Calculated properties

crystal & symmetry & functional & remark & result & expt. \\
\hline
W$_2$CrFe & Fm-3m, #225 & r2SCAN & - & crystal density 14.46 g cm⁻³; avg. NN distance r$_{NN}$ 2.608 Å; unit-cell edge length a 6.022 Å; mean distance d$_{avg}$ of the 8 nearest atoms from the W site 2.608 Å & - \\
ScBi$_3$Se$_4$Te$_2$ & Cm, #8 & r2SCAN+D3(BJ) & - & crystal density 6.878 g cm⁻³; avg. NN distance r$_{NN}$ 2.827 Å; unit-cell edge length a 20.01 Å; lattice parameter b 4.128 Å; c 7.312 Å; cell angle beta (conventional cell) 96.28 degrees & - \\
Zr$_3$Cu$_2$AuAl$_3$ & P-62m, #189 & r2SCAN & - & crystal density 7.273 g cm⁻³; avg. NN distance r$_{NN}$ 2.630 Å; unit-cell edge length a 6.625 Å; c 4.076 Å; mean distance d$_{avg}$ of the 9 nearest atoms from the Cu site 2.727 Å & - \\
Ge$_4$Sn$_2$S$_4$TeSe & Cm, #8 & PBEsol & - & crystal density 5.337 g cm⁻³; avg. NN distance r$_{NN}$ 2.661 Å; unit-cell edge length a 21.09 Å; lattice parameter b 3.945 Å; c 6.808 Å; cell angle beta (conventional cell) 108.6 degrees & - \\
Hf2V4CN5 & P3m1 & r2SCAN & - & crystal density 9.144 g cm⁻³; avg. NN distance r$_{NN}$ 2.104 Å; unit-cell edge length a 3.038 Å; c 14.60 Å; mean distance d$_{avg}$ of the 6 nearest atoms from the V site 2.095 Å & - \\
LaAuSi & Pmma & r2SCAN & - & crystal density 8.587 g cm⁻³; avg. NN distance r$_{NN}$ 2.693 Å; unit-cell edge length a 4.309 Å; lattice parameter b 4.205 Å; c 7.768 Å; mean distance d$_{avg}$ of the 14 nearest atoms from the La site 3.427 Å & - \\
NaMg$_4$PAs$_2$ & P4/mmm, #123 & r2SCAN & - & crystal density 2.658 g cm⁻³; avg. NN distance r$_{NN}$ 2.734 Å; unit-cell edge length a 4.354 Å; c 9.918 Å; mean distance d$_{avg}$ of the 20 nearest atoms from the Na site 3.916 Å & - \\
TiSeTe & F-43m, #216 & r2SCAN & - & crystal density 5.447 g cm⁻³; avg. NN distance r$_{NN}$ 2.635 Å; unit-cell edge length a 10.75 Å; mean distance d$_{avg}$ of the 6 nearest atoms from the Ti site 2.673 Å & TiSeTe (CdI2 type, P-3m1): density = 5.79 g/cm³ (X-ray diffraction) \\
Nb$_5$VMo$_2$ & C2, #5 & PBEsol & - & crystal density 8.965 g cm⁻³; avg. NN distance r$_{NN}$ 2.711 Å; unit-cell edge length a 5.524 Å; lattice parameter b 9.092 Å; c 5.544 Å; cell angle beta (conventional cell) 109.8 degrees & - \\
HfScRh2Cu2Si4 & C222 & r2SCAN & - & crystal density 7.553 g cm⁻³; avg. NN distance r$_{NN}$ 2.439 Å; unit-cell edge length a 5.375 Å; lattice parameter b 10.18 Å; c 5.373 Å; average distance d$_{avg}$ from Sc to the 16 nearest atoms 3.049 Å & - \\
ordered Ba$_{0.5}$Sr$_{0.5}$SnTe$_2$ & P2/m, #10 & r2SCAN & - & crystal density 5.466 g cm⁻³; avg. NN distance r$_{NN}$ 3.276 Å; unit-cell edge length a 8.137 Å; lattice parameter b 4.694 Å; c 8.196 Å; cell angle beta (conventional cell) 109.3 degrees & - \\
Ra$_2$SrSeS$_2$ & C2/c, #15 & PBEsol & - & crystal density 5.683 g cm⁻³; avg. NN distance r$_{NN}$ 3.131 Å; unit-cell edge length a 7.890 Å; lattice parameter b 13.67 Å; c 7.887 Å; cell angle beta (conventional cell) 110.3 degrees & - \\
Al$_2$PbBr$_6$ & R3, #146 & HSE06+D3 & - & crystal density 3.826 g cm⁻³; avg. NN distance r$_{NN}$ 2.445 Å; unit-cell edge length a 6.944 Å; c 23.09 Å; mean distance d$_{avg}$ of the 4 nearest atoms from the Al site 2.396 Å & - \\
strontium zirconium oxide & R3c, #161 & PBEsol & - & crystal density 5.486 g cm⁻³; avg. NN distance r$_{NN}$ 2.167 Å; unit-cell edge length a 5.809 Å; c 14.10 Å; mean distance d$_{avg}$ of the 6 nearest atoms from the Sr site 2.697 Å & SrZrO3 (Pnma): density = 5.45 g/cm³ \\
MgYPd2 & Fm-3m & r2SCAN & - & crystal density 7.144 g cm⁻³; avg. NN distance r$_{NN}$ 2.909 Å; unit-cell edge length a 6.718 Å; mean distance d$_{avg}$ of the 8 nearest atoms from the Pd site 2.909 Å & - \\
Cd2MnS3 & P63mc & HSE06 & not the ground state & crystal density 4.237 g cm⁻³; avg. NN distance r$_{NN}$ 2.497 Å; unit-cell edge length a 4.124 Å; c 20.01 Å; mean distance d$_{avg}$ of the 4 nearest atoms from the Mn site 2.475 Å & - \\